DFT results

Formula; Symmetry; Case; Theory; Result
trigonal ordered Si0.25Ge0.75O2; P3m1, #156; -; HSE06@PBE; calculated smallest direct gap 4.761 eV
KYHf2O6; Fm-3m; -; HSE06@PBE; calculated band-gap energy 4.45 eV
Rb2PbO3; Cmcm; on the lattice of Cs2PbO3; PBEsol; "average nearest-neighbour interatomic distance 2.373 angstrom; ⟨d⟩ from the Rb site to its 5 NNs 3.061 angstrom"
hexagonal ordered Ta0.25Nb0.75N; P-6m2, #187; ε_[11-20] = +1.6%, uniaxial; r2SCAN; density of electronic states g(E) within roughly 0.2 eV on either side of the Fermi level 0.179 states/eV per atom
trigonal In3P2As; P3m1, #156; -; HSE06; calculated smallest direct gap 0.802 eV
27R-silicon carbide; -; +2.4% (0001) biaxial strain; EDIP (force field); "strain energy 18.31 meV/atom; avg. in-plane stress (+ = tension) 11.44 GPa"
WZ gallium arsenide; -; +1.2% (0001) biaxial strain; PBE+D3(BJ); "strain energy 3.306 meV/atom; avg. in-plane stress (+ = tension) 1.870 GPa"
trigonal InGaAlN3; P3m1, #156; under biaxial strain of +2.25% in the (0001) plane, other dimensions fixed; PET-OMat-S (machine-learned potential); "strain energy 13.96 meV/atom; avg. in-plane stress (+ = tension) 7.410 GPa"